r2SCAN predicts that a VTi3C3N(11-20) slab (R3m) (film thickness 6.0 Å) has a density of states within about 0.2 eV of the Fermi level of 0.476 states/eV per atom.
mBEEF gives a SrAuGa2Sn(100) slab (Imm2) (film thickness 6.5 Å) (remark: doubtful: it includes the strain energy of another functional's geometry) a surface energy of 0.80 J/m².
MACE-MPA-0 (machine-learned potential) predicts that TlInCdGeSe4 (I222) (remark: doubtful: the cell and its end members may not have kept one structure) has an energy of mixing from Tl2CdGeSe4 and In2CdGeSe4 in the I-42m structure of 0.519 meV/atom.
SevenNet-l3i5 (machine-learned potential) predicts that a Zr2C(11-20) slab (R-3m) (film thickness 8.3 Å) has a surface energy of 1.83 J/m².
r2SCAN gives the (101) surface of V5Pt4Ni (P4/mmm) (5.3 Å film) a density of states within about 0.2 eV of the Fermi level of 0.980 states/eV per atom.
LDA gives the point defect Au_Pt in Nb2PtSi2 (P4/mbm) (sublattice concentration 1/6) (remark: doubtful: it includes the strain energy of another functional's geometry) a substitution energy of 1.48 eV.
LDA predicts that NaLiPb2S3 (Cm) (remark: doubtful: the cell and its end members may not have kept one structure) has an energy of mixing from Na2Pb2S3 and Li2Pb2S3 in the C2/m structure of 20.52 meV/atom.
HSE06 gives the point defect Pb_Ir in A15 Cr3Ir (sublattice concentration 1/8) a density of states within about 0.4 eV of the Fermi level of 0.878 states/eV per atom.